DFT results

manganese disulfide (Pa3̄) | LAK | net magnetization: 1.67 Bohr magnetons per atom